Simulation summary

CdCu2SiS4 (Pmn21); DD-r2SCANH; calculated VBM–CBM gap 2.41 eV; vs observed: band gap = 2.45 eV (orthorhombic)
GaCuMg (P-62m); optB86b-vdW; calculated VBM–CBM gap 0.00 eV
Cs$_{2}$RbOCl (P4/mbm); r2SCAN; cell volume per atom 35.1 Å³ per atom
GdSiO (C2/m); HSE06; calculated VBM–CBM gap 1.11 eV